Q: What does r2SCAN molecular dynamics give for the recoil ejection of H2O from the surface of SiO2(0001) (α-quartz) with 9.7 geminal silanols/nm², post-modified with 4.2 HCl/nm² (one run with H2O recoiling as a unit at an initial 7.016 eV along the outward normal, bound to the surface by 1 O–Si bond, its O starting 3.30 Å below the uppermost atom, 1.44 nm² supercell at 0 K) (remark: may be off, as the trajectory didn't conserve energy well)?
A: The kinetic energy of H2O along the surface normal at t = 6.47 fs is 5.14 eV, the kinetic energy of H2O along the surface normal at t = 14.95 fs is 1.84 eV, the kinetic energy of H2O along the surface normal at t = 33.98 fs is 0.13 eV, the kinetic energy of H2O along the surface normal at t = 121.77 fs is 0.31 eV, the kinetic energy of H2O along the surface normal at t = 147.99 fs is 0.35 eV and the kinetic energy of H2O along the surface normal at t = 173.53 fs is 0.37 eV.

Task: estimate the ωB97M-V//ωB97X-D3(BJ) result for the gas-phase dissociative ionization e⁻ + GeCl(NMe2)2 → GeCl(NMe2) + NMe2⁺ (rearranged) + 2 e⁻ (remark: not checked against measurements).
Answer: thermochemical reaction threshold ΔE(0 K) 6.61 eV

Q: What does DD-RSH-CAM give for interstitial P in ceria (CeO2) (space group Fm-3m) (remark: a lower state may be missing; a further charge may be stable; this method missed its lab check)?
A: The q_max (stable charge states) is 5 e and the lowest stable charge state q is -1 e.

Q: What does RPBE on r2SCAN geometries give for Cd_i in TiB2 (titanium diboride) (space group P6/mmm) (remark: not checked against measurements; may not be converged with the cell's size; it pushes an atom of B off its site)?
A: The dissolution energy of Cd, referenced to bulk Cd is 12.84 eV.